{"formula": "Ir3MnY2", "sg": "R-3m", "xc": "DFT-r2SCAN", "net magnetization [T]": 0.34, "degree of spin polarisation at the Fermi energy [%]": 17}
{"formula": "Mn3O5", "sg": "P-1", "xc": "r²SCAN+U", "net magnetization [T]": 1.55, "degree of spin polarisation at the Fermi energy [%]": 100}
{"formula": "CrO8S2", "sg": "R3", "xc": "r²SCAN+U", "net magnetization [T]": 0.17, "degree of spin polarisation at the Fermi energy [%]": 100}
{"formula": "Ba2O6TcZn", "sg": "Fm-3m", "xc": "DFT-r2SCAN", "net magnetization [T]": 0.088, "degree of spin polarisation at the Fermi energy [%]": 100}
{"formula": "AmClI", "sg": "Pnma", "xc": "r²SCAN+rVV10", "net magnetization [T]": 0.93}
{"formula": "NaNpO3", "sg": "Cc", "xc": "r²SCAN+U", "net magnetization [T]": 0.32}
{"formula": "AsBa6I3Pt2", "sg": "C2/m", "xc": "r²SCAN+rVV10", "net magnetization [T]": 0.022, "degree of spin polarisation at the Fermi energy [%]": 1}
{"formula": "EuN7RaSi4", "sg": "P63mc", "xc": "DFT-r2SCAN", "net magnetization [T]": 0.43}